Computed values

LuSc2CuO6 in P-1 by r2SCAN meta-GGA → formation energy referenced to the P-1 phases of Lu3CuO6 and Sc3CuO6 26.91 meV per atom